DFT results

SrCo2In9 (P6/mmm) | DFT-r2SCAN | worst-axis ρ_0λ 41.6 ×10⁻¹⁶ Ω m²
C₆H₆BiCl₄N₃ (P-1, triclinic) | r²SCAN+rVV10 | energy separation between the two highest valence bands 0.05 eV
CoO₄Te (P2₁/c, monoclinic) | r²SCAN+U | average electron effective mass 0.43 m0
Mg14InSn (P4/mmm) | DFT-r2SCAN | shear modulus 23.7 GPa | modulus of elasticity 59.9 GPa | Poisson ratio 0.27 | volumetric mass density 2.65 g/cm³ | B 42.6 GPa | Ranganathan–Ostoja-Starzewski anisotropy index 0.11
La6As2SeS3 (C2/m) | DFT-HSE06 | computed band gap 0.00 eV
ClO₄TmW (P-1, triclinic) | DFT-r2SCAN | mean atomic volume 16.9 Å³ per atom
CrO₆Pb₃ (Cmc2₁, orthorhombic) | DFT-HSE06 | computed band gap 2.25 eV
BeH₃Na (P2₁/c, monoclinic) | DFT-r2SCAN | absolute value of the nuclear quadrupole coupling constant of beryllium 0.813 MHz | highest zero-field quadrupole resonance frequency of the Be nuclei 0.426 MHz
Pd₄Sc₅Sn (P4/mmm, tetragonal) | DFT-r2SCAN | per-atom electron population of the occupied Sn(5p) states 3.1 | DOS-weighted average of E − E_F over occupied Sn 5p states -3.12 eV
SrMnPoO6 (P312) | r²SCAN shifted to the HSE06 gap | direct optical absorption onset E_onset at 1 μm⁻¹ 3.27 eV | computed absorption edge offset above E_g 0.17 eV | direct optical absorption onset E_onset at 10 μm⁻¹ 3.73 eV | linear absorption coefficient (direct transitions, 589 nm) 0.00 per μm | limiting efficiency of a 0.5-micrometre-thick solar cell based on the direct absorption spectrum 2.4 %
IrBr3 (P-31m) | DFT-HSE06 | computed band gap 2.76 eV
CoTe2 (P63mc) | r²SCAN+rVV10 | magnetic moment per atom 0.00 μB per atom
perovskite NO₂SrTa (I4/mcm, tetragonal) | DFT-r2SCAN | mean net atomic charge of Sr from Bader analysis 1.59 e | mean net atomic charge of Ta from Bader analysis 2.85 e | mean net atomic charge of O from Bader analysis -1.36 e | mean net atomic charge of N from Bader analysis -1.71 e
K₃O₄Ta (I-42m, tetragonal) | DFT-r2SCAN | electron effective mass m_n* (density of states) 0.60 m0 | N_c at 300 K 1.2e+19 per cm³ | energy separation to the next conduction band 2.28 eV | effective mass of a hole (m*_h) 11 m0 | valence-band density-of-states effective mass 12 m0 | hole effective density of states (Nv) at 300 K 1e+21 per cm³
Co₂MnZn₂ (R-3m, rhombohedral) | DFT-r2SCAN | magnetic moment per atom 1.22 μB per atom
Fe₅Zn₃ (Cmmm, orthorhombic) | DFT-r2SCAN | C11 158 GPa | C12 136 GPa | C13 124 GPa | C22 169 GPa | C23 145 GPa | C33 166 GPa